{"compound": "amorphous In-Ga oxide (In:Ga = 1:2)", "system": "In atom (neighbours O at 2.04, 2.09, 2.17, 2.17 and 2.25 Å; nearest metal Ga at 3.14 Å; 4.07 Å from the defect) at interstitial H (charge 0; as H on metal; nearest metals Ga at 2.0 Å, Ga at 2.7 Å, Ga at 2.8 Å, Ga at 3.0 Å and Ga at 3.1 Å)", "method": "LAK on r2SCAN geometries", "remark": "a learned potential made the glass; this form is never the stable one in HSE06", "spin-up minus spin-down s-electron count in the atomic PAW sphere [electrons]": 0.002, "p-projected spin density integrated over the atomic PAW sphere [electrons]": 0.001, "d-projected spin population within the atomic PAW sphere [electrons]": 0.001}
{"compound": "amorphous indium-gallium oxide (1:1 In:Ga)", "system": "Ga atom (neighbours O at 1.84, 1.86, 1.91 and 1.93 Å; nearest metal Ga at 3.23 Å; 4.41 Å from the defect) at an O vacancy (charge +1; the missing O was bonded to 3 In and 1 Ga; nearest metals Ga at 1.8 Å, In at 2.3 Å, In at 2.6 Å, In at 2.7 Å and Ga at 3.6 Å)", "method": "HSE06 on r2SCAN geometries", "remark": "a learned potential made the glass; this form is never the stable one in HSE06", "spin-up minus spin-down s-electron count in the atomic PAW sphere [electrons]": 0.005, "p-projected spin density integrated over the atomic PAW sphere [electrons]": 0.005, "d-projected spin population within the atomic PAW sphere [electrons]": 0.001}
{"compound": "amorphous multicomponent oxide with In, Ga and Zn cations in a mole ratio of 1:2:1", "system": "O atom (neighbours Ga at 1.85 Å (which has 3 O), Ga at 1.85 Å (4 O), Zn at 2.00 Å (4 O); 2.86 Å from the defect) at an O vacancy (charge +1; the missing O was bonded to 1 In, 2 Ga and 1 Zn; nearest metals Ga at 1.8 Å, Zn at 2.3 Å, Ga at 2.4 Å, In at 2.5 Å and Ga at 3.6 Å)", "method": "r²SCAN", "remark": "a learned potential made the glass; this form is never the stable one in HSE06", "spin-up minus spin-down s-electron count in the atomic PAW sphere [electrons]": 0.005, "p-projected spin density integrated over the atomic PAW sphere [electrons]": 0.063}
{"compound": "low-density non-crystalline InGaZnO4 (mass density 4.75 g/cm³)", "system": "In atom (neighbours O at 2.05, 2.05, 2.11, 2.17 and 2.38 Å; nearest metal In at 3.16 Å; 3.01 Å from the defect) at an O vacancy (charge +1; the missing O was bonded to 3 In; nearest metals In at 2.2 Å, In at 2.3 Å, In at 3.0 Å, Zn at 3.2 Å and In at 3.7 Å)", "method": "r²SCAN", "remark": "a learned potential made the glass; this form is never the stable one in HSE06", "spin-up minus spin-down s-electron count in the atomic PAW sphere [electrons]": 0.008, "p-projected spin density integrated over the atomic PAW sphere [electrons]": 0.000, "d-projected spin population within the atomic PAW sphere [electrons]": 0.000}
{"compound": "amorphous In-Ga-Zn oxide (In:Ga:Zn = 2:3:1)", "system": "O atom (neighbours Ga at 1.84 Å (which has 4 O), In at 2.12 Å (4 O), In at 2.24 Å (6 O); 3.26 Å from the defect) at an O vacancy (charge +1; the missing O was bonded to 2 In and 1 Ga; nearest metals In at 1.7 Å, Ga at 1.8 Å, In at 2.5 Å, Ga at 2.9 Å and Zn at 3.0 Å)", "method": "r²SCAN", "remark": "a learned potential made the glass; this form is never the stable one in HSE06", "spin-up minus spin-down s-electron count in the atomic PAW sphere [electrons]": 0.005, "p-projected spin density integrated over the atomic PAW sphere [electrons]": 0.076}
{"compound": "amorphous Ga-Zn oxide (Ga:Zn = 1:5)", "system": "Zn atom (neighbours O at 1.97, 1.98, 2.01 and 2.02 Å; nearest metal Zn at 3.03 Å; 2.3 Å from the defect) at an O vacancy holding two H (charge +1; as two H on metals; the missing O was bonded to 2 Ga and 1 Zn; nearest metals Ga at 1.7 Å, Zn at 1.8 Å, Ga at 2.9 Å, Zn at 3.5 Å and Zn at 3.5 Å)", "method": "LAK on r2SCAN geometries", "remark": "a learned potential made the glass; this form is never the stable one in HSE06", "spin-up minus spin-down s-electron count in the atomic PAW sphere [electrons]": -0.004, "p-projected spin density integrated over the atomic PAW sphere [electrons]": -0.004, "d-projected spin population within the atomic PAW sphere [electrons]": 0.009}
{"compound": "amorphous gallium-zinc oxide (5:1 Ga:Zn)", "system": "Ga atom (neighbours O at 1.90, 1.92, 1.95, 1.96 and 2.09 Å; nearest metal Ga at 2.80 Å; 2.12 Å from the defect) at an O vacancy (charge +1; the missing O was bonded to 3 Ga and 1 Zn; nearest metals Ga at 1.7 Å, Ga at 2.1 Å, Ga at 2.1 Å, Zn at 2.7 Å and Ga at 3.5 Å)", "method": "LAK on r2SCAN geometries", "remark": "a learned potential made the glass; this form is never the stable one in HSE06", "spin-up minus spin-down s-electron count in the atomic PAW sphere [electrons]": 0.001, "p-projected spin density integrated over the atomic PAW sphere [electrons]": 0.004, "d-projected spin population within the atomic PAW sphere [electrons]": 0.005}
{"compound": "amorphous indium-gallium oxide (1:5 In:Ga)", "system": "O atom (neighbours Ga at 1.81 Å (which has 3 O), Ga at 2.07 Å (5 O), In at 2.29 Å (6 O); 2.25 Å from the defect) at an O vacancy (charge +1; the missing O was bonded to 3 Ga; nearest metals Ga at 1.2 Å, Ga at 1.8 Å, Ga at 3.3 Å, Ga at 3.6 Å and Ga at 3.6 Å)", "method": "LAK on r2SCAN geometries", "remark": "a learned potential made the glass; this form is never the stable one in HSE06", "spin-up minus spin-down s-electron count in the atomic PAW sphere [electrons]": 0.004, "p-projected spin density integrated over the atomic PAW sphere [electrons]": 0.050}
{"compound": "amorphous multicomponent oxide with In, Ga and Zn cations in a mole ratio of 1:4:1", "system": "In atom (neighbours O at 2.15, 2.16, 2.17, 2.23, 2.26 and 2.34 Å; nearest metal Ga at 3.10 Å; 4.9 Å from the defect) at an O vacancy holding one H (charge 0; as H on metal; the missing O was bonded to 2 Ga and 1 Zn; nearest metals Ga at 1.7 Å, Ga at 2.0 Å, Zn at 2.2 Å, Ga at 3.3 Å and Ga at 3.3 Å)", "method": "LAK on r2SCAN geometries", "remark": "a learned potential made the glass; it may ionize in a larger cell; this form is never the stable one in HSE06", "spin-up minus spin-down s-electron count in the atomic PAW sphere [electrons]": 0.009, "p-projected spin density integrated over the atomic PAW sphere [electrons]": 0.002, "d-projected spin population within the atomic PAW sphere [electrons]": 0.000}
{"compound": "amorphous indium-zinc oxide (5:1 In:Zn)", "system": "O atom (neighbours In at 2.03 Å (which has 4 O), In at 2.15 Å (5 O), In at 2.26 Å (6 O); 2.08 Å from the defect) at an O vacancy holding one H (charge 0; as H on metal; the missing O was bonded to 3 In and 1 Zn; nearest metals Zn at 2.1 Å, In at 2.1 Å, In at 2.2 Å, In at 2.4 Å and In at 3.4 Å)", "method": "HSE06 on r2SCAN geometries", "remark": "a learned potential made the glass; it may ionize in a larger cell; this form is never the stable one in HSE06", "spin-up minus spin-down s-electron count in the atomic PAW sphere [electrons]": 0.005, "p-projected spin density integrated over the atomic PAW sphere [electrons]": 0.067}
{"compound": "amorphous Ga2O3", "system": "H atom (nearest O at 1.005 and 2.96 Å; its O has Ga at 1.89 Å (which has 4 O), Ga at 2.05 Å (5 O)) at interstitial H (charge 0; as a hydroxyl; nearest metals Ga at 2.1 Å, Ga at 2.4 Å, Ga at 2.6 Å, Ga at 2.9 Å and Ga at 3.4 Å)", "method": "LAK on r2SCAN geometries", "remark": "a learned potential made the glass; this form is never the stable one in HSE06", "spin-up minus spin-down s-electron count in the atomic PAW sphere [electrons]": -0.002}
{"compound": "amorphous multicomponent oxide with In, Ga and Zn cations in a mole ratio of 3:2:1", "system": "Ga atom (neighbours O at 1.82, 1.87 and 1.94 Å; nearest metal Zn at 2.80 Å; 2.2 Å from the defect) with the most spin in its sphere at an O vacancy (charge +1; the missing O was bonded to 1 In and 2 Ga; nearest metals In at 2.1 Å, Ga at 2.2 Å, Ga at 2.4 Å, Ga at 3.2 Å and In at 3.8 Å)", "method": "HSE06 on r2SCAN geometries", "remark": "a learned potential made the glass; this form is never the stable one in HSE06", "spin-up minus spin-down s-electron count in the atomic PAW sphere [electrons]": 0.168, "p-projected spin density integrated over the atomic PAW sphere [electrons]": 0.131, "d-projected spin population within the atomic PAW sphere [electrons]": 0.001}
{"compound": "amorphous gallium-zinc oxide (1:1 Ga:Zn)", "system": "Ga atom (neighbours O at 1.79, 1.83 and 1.85 Å; H at 1.70 Å; nearest metal Ga at 3.00 Å; 1.7 Å from the defect) at an O vacancy holding one H (charge 0; as H on metal; the missing O was bonded to 2 Ga and 1 Zn; nearest metals Ga at 1.6 Å, Ga at 1.9 Å, Zn at 2.5 Å, Zn at 3.0 Å and Zn at 3.3 Å)", "method": "LAK on r2SCAN geometries", "remark": "a learned potential made the glass; this form is never the stable one in HSE06", "spin-up minus spin-down s-electron count in the atomic PAW sphere [electrons]": 0.011, "p-projected spin density integrated over the atomic PAW sphere [electrons]": 0.027, "d-projected spin population within the atomic PAW sphere [electrons]": 0.006}
{"compound": "amorphous multicomponent oxide with In, Ga and Zn cations in a mole ratio of 1:3:2", "system": "Ga atom (neighbours O at 1.79, 1.82 and 1.83 Å; nearest metal In at 2.87 Å; 2.52 Å from the defect) with the most spin in its sphere at an O vacancy holding one H (charge 0; as H on metal; the missing O was bonded to 2 Ga and 1 Zn; nearest metals Ga at 1.9 Å, Zn at 1.9 Å, Ga at 2.5 Å, Ga at 3.2 Å and In at 3.4 Å)", "method": "HSE06 on r2SCAN geometries", "remark": "a learned potential made the glass; this form is never the stable one in HSE06", "spin-up minus spin-down s-electron count in the atomic PAW sphere [electrons]": 0.056, "p-projected spin density integrated over the atomic PAW sphere [electrons]": 0.079, "d-projected spin population within the atomic PAW sphere [electrons]": 0.016}
{"compound": "amorphous In-Ga-Zn oxide (In:Ga:Zn = 3:1:2)", "system": "O atom (neighbours Zn at 1.99 Å (which has 4 O), Zn at 2.01 Å (5 O), In at 2.08 Å (6 O), Zn at 2.10 Å (5 O); H at 2.04 Å; 2.04 Å from the defect) at interstitial H (charge 0; as H on metal; nearest metals Zn at 1.7 Å, Zn at 1.9 Å, Zn at 2.7 Å, In at 3.0 Å and Zn at 3.1 Å)", "method": "r²SCAN", "remark": "a learned potential made the glass; the structure isn't a minimum in HSE06; this form is never the stable one in HSE06", "spin-up minus spin-down s-electron count in the atomic PAW sphere [electrons]": 0.009, "p-projected spin density integrated over the atomic PAW sphere [electrons]": 0.100}
{"compound": "amorphous indium-zinc oxide (2:1 In:Zn)", "system": "O atom (neighbours In at 2.10 Å (which has 6 O), In at 2.18 Å (6 O), In at 2.23 Å (6 O); 2.8 Å from the defect) at an O vacancy (charge +1; the missing O was bonded to 3 In; nearest metals In at 2.0 Å, In at 2.1 Å, In at 2.9 Å, In at 3.2 Å and In at 3.7 Å)", "method": "LAK on r2SCAN geometries", "remark": "a learned potential made the glass; it may ionize in a larger cell; this form is never the stable one in HSE06", "spin-up minus spin-down s-electron count in the atomic PAW sphere [electrons]": 0.007, "p-projected spin density integrated over the atomic PAW sphere [electrons]": 0.038}
{"compound": "amorphous multicomponent oxide with In, Ga and Zn cations in a mole ratio of 1:3:6", "system": "O atom (neighbours Ga at 1.87 Å (which has 4 O), Ga at 1.97 Å (5 O), Ga at 2.01 Å (5 O); 3.34 Å from the defect) at an O vacancy (charge +1; the missing O was bonded to 1 In, 1 Ga and 2 Zn; nearest metals Zn at 1.8 Å, Zn at 1.9 Å, Ga at 2.3 Å, In at 2.5 Å and Zn at 2.8 Å)", "method": "HSE06 on r2SCAN geometries", "remark": "a learned potential made the glass; this form is never the stable one in HSE06", "spin-up minus spin-down s-electron count in the atomic PAW sphere [electrons]": 0.005, "p-projected spin density integrated over the atomic PAW sphere [electrons]": 0.033}
{"compound": "amorphous In-Zn oxide (In:Zn = 1:3)", "system": "Zn atom (neighbours O at 1.94, 1.98, 2.02 and 2.06 Å; nearest metal Zn at 2.64 Å; 3.96 Å from the defect) at an O vacancy holding two H (charge +1; as two H on metals; the missing O was bonded to 1 In and 3 Zn; nearest metals In at 1.9 Å, Zn at 2.1 Å, Zn at 2.2 Å, Zn at 2.4 Å and In at 3.3 Å)", "method": "HSE06 on r2SCAN geometries", "remark": "a learned potential made the glass; the structure isn't a minimum in HSE06; this form is never the stable one in HSE06", "spin-up minus spin-down s-electron count in the atomic PAW sphere [electrons]": -0.003, "p-projected spin density integrated over the atomic PAW sphere [electrons]": 0.000, "d-projected spin population within the atomic PAW sphere [electrons]": 0.008}
{"compound": "amorphous gallium-zinc oxide (1:2 Ga:Zn)", "system": "Ga atom (neighbours O at 1.83, 1.86, 1.87 and 1.91 Å; nearest metal Zn at 2.84 Å; 3.62 Å from the defect) at an O vacancy (charge +1; the missing O was bonded to 1 Ga and 2 Zn; nearest metals Zn at 1.6 Å, Ga at 1.8 Å, Zn at 2.4 Å, Ga at 3.2 Å and Zn at 3.4 Å)", "method": "HSE06 on r2SCAN geometries", "remark": "a learned potential made the glass; this form is never the stable one in HSE06", "spin-up minus spin-down s-electron count in the atomic PAW sphere [electrons]": -0.001, "p-projected spin density integrated over the atomic PAW sphere [electrons]": -0.001, "d-projected spin population within the atomic PAW sphere [electrons]": 0.000}
{"compound": "amorphous multicomponent oxide with In, Ga and Zn cations in a mole ratio of 2:1:2", "system": "O atom (neighbours Ga at 1.87 Å (which has 4 O), Zn at 1.99 Å (4 O), In at 2.16 Å (6 O); 2.61 Å from the defect) at interstitial H (charge 0; as H on metal; nearest metals Zn at 1.7 Å, Zn at 2.8 Å, Ga at 2.9 Å, In at 3.2 Å and In at 3.3 Å)", "method": "HSE06 on r2SCAN geometries", "remark": "a learned potential made the glass; the structure isn't a minimum in HSE06; this form is never the stable one in HSE06", "spin-up minus spin-down s-electron count in the atomic PAW sphere [electrons]": 0.004, "p-projected spin density integrated over the atomic PAW sphere [electrons]": 0.070}
{"compound": "amorphous multicomponent oxide with In, Ga and Zn cations in a mole ratio of 2:1:3", "system": "O atom (neighbours Ga at 1.81 Å (which has 4 O), Zn at 2.03 Å (4 O), In at 2.13 Å (4 O), Zn at 2.37 Å (4 O); 3.45 Å from the defect) at an O vacancy (charge +1; the missing O was bonded to 2 In and 1 Zn; nearest metals In at 2.1 Å, In at 2.3 Å, Zn at 2.3 Å, In at 3.0 Å and In at 3.2 Å)", "method": "LAK on r2SCAN geometries", "remark": "a learned potential made the glass; this form is never the stable one in HSE06", "spin-up minus spin-down s-electron count in the atomic PAW sphere [electrons]": 0.005, "p-projected spin density integrated over the atomic PAW sphere [electrons]": 0.049}
{"compound": "amorphous multicomponent oxide with In, Ga and Zn cations in a mole ratio of 4:2:3", "system": "In atom (neighbours O at 2.02, 2.06, 2.14, 2.15 and 2.25 Å; nearest metal In at 3.26 Å; 4.81 Å from the defect) at an O vacancy holding one H (charge 0; as H on metal; the missing O was bonded to 1 In, 1 Ga and 2 Zn; nearest metals In at 1.7 Å, In at 2.2 Å, In at 2.3 Å, Zn at 2.9 Å and Ga at 3.4 Å)", "method": "LAK on r2SCAN geometries", "remark": "a learned potential made the glass; this form is never the stable one in HSE06", "spin-up minus spin-down s-electron count in the atomic PAW sphere [electrons]": 0.003, "p-projected spin density integrated over the atomic PAW sphere [electrons]": 0.002, "d-projected spin population within the atomic PAW sphere [electrons]": 0.001}
{"compound": "amorphous multicomponent oxide with In, Ga and Zn cations in a mole ratio of 5:1:3", "system": "O atom (neighbours Zn at 2.02 Å (which has 5 O), In at 2.15 Å (6 O), In at 2.22 Å (6 O), In at 2.22 Å (6 O); 2.43 Å from the defect) at interstitial H (charge 0; as H on metal; nearest metals Zn at 1.7 Å, In at 2.7 Å, In at 2.9 Å, Zn at 2.9 Å and In at 3.5 Å)", "method": "r²SCAN", "remark": "a learned potential made the glass; the structure isn't a minimum in HSE06; this form is never the stable one in HSE06", "spin-up minus spin-down s-electron count in the atomic PAW sphere [electrons]": 0.005, "p-projected spin density integrated over the atomic PAW sphere [electrons]": 0.098}
{"compound": "amorphous indium-zinc oxide (1:1 In:Zn)", "system": "In atom (neighbours O at 2.21, 2.27, 2.27, 2.29, 2.30, 2.33 and 2.34 Å; nearest metal Zn at 2.93 Å; 4.65 Å from the defect) at an O vacancy (charge +1; the missing O was bonded to 1 In and 3 Zn; nearest metals In at 1.7 Å, Zn at 2.2 Å, Zn at 2.4 Å, Zn at 2.9 Å and Zn at 3.3 Å)", "method": "r²SCAN", "remark": "a learned potential made the glass; it may ionize in a larger cell; this form is never the stable one in HSE06", "spin-up minus spin-down s-electron count in the atomic PAW sphere [electrons]": 0.002, "p-projected spin density integrated over the atomic PAW sphere [electrons]": 0.000, "d-projected spin population within the atomic PAW sphere [electrons]": 0.000}
{"compound": "amorphous indium-zinc oxide (1:2 In:Zn)", "system": "O atom (neighbours Zn at 1.89 Å (which has 2 O), Zn at 1.99 Å (4 O), Zn at 2.06 Å (4 O), In at 2.11 Å (5 O); 2.77 Å from the defect) at an O vacancy holding one H (charge 0; as H on metal; the missing O was bonded to 1 In and 3 Zn; nearest metals Zn at 2.0 Å, Zn at 2.2 Å, Zn at 2.3 Å, In at 2.4 Å and Zn at 2.7 Å)", "method": "HSE06 on r2SCAN geometries", "remark": "a learned potential made the glass; it may ionize in a larger cell; this form is never the stable one in HSE06", "spin-up minus spin-down s-electron count in the atomic PAW sphere [electrons]": 0.008, "p-projected spin density integrated over the atomic PAW sphere [electrons]": 0.071}